Ba2NdAlO5 in P21 by HSE (remark: 4f levels left out) → calculated least direct gap 5.39 eV, calculated band gap with spin-orbit coupling 5.35 eV
GeNb₂O₆ in Cc by r2SCANh → calculated least direct gap 2.74 eV, calculated band gap with spin-orbit coupling 2.68 eV, density 5.18 g/cm³, energy above competing phases 23 meV/atom
InSr₃As₃ in Pnma by HSE → calculated least direct gap 1.15 eV
dichlorodioxomolybdenum(VI) in Cmc2₁ by HSE → calculated least direct gap 3.47 eV, calculated band gap with spin-orbit coupling 3.46 eV
GaBe₂CuSe₄ in I4̄2m by HSE → calculated least direct gap 2.82 eV
RaGe₄O₉ in P6̄c2 by HSE → calculated least direct gap 4.90 eV, density 5.43 g/cm³, energy above competing phases 11 meV/atom
MnGe₃O₈ in Cmmm by HSE → calculated least direct gap 3.27 eV, calculated band gap with spin-orbit coupling 3.09 eV
ScP3O9 in Cc by HSE → calculated least direct gap 7.41 eV
InSb₃O₆ in Pbca by HSE → calculated least direct gap 2.54 eV
LaTcO5 in I41/amd by HSE → calculated least direct gap 3.17 eV, calculated band gap with spin-orbit coupling 3.10 eV
Be₃ZnSe₄ in P4̄m2 by HSE → calculated least direct gap 3.42 eV, calculated band gap with spin-orbit coupling 3.28 eV, density 4.59 g/cm³, energy above competing phases 25 meV/atom
Zr2Ru4SnGe in R-3m by HSE → calculated least direct gap 0.55 eV
MgAu2O4 in I41/amd by r²SCAN → calculated least direct gap 2.02 eV
SnPbZn₂Cs₄ in Pmmn by HSE → calculated least direct gap 0.83 eV, calculated band gap with spin-orbit coupling 0.83 eV, density 4.49 g/cm³, energy above competing phases 1 meV/atom
W₂Sr₃O₉ in C2 by r2SCANh → calculated least direct gap 4.08 eV, density 7.17 g/cm³
ZnAl2SnP4 in I-42m by HSE → calculated least direct gap 2.28 eV, calculated band gap with spin-orbit coupling 1.98 eV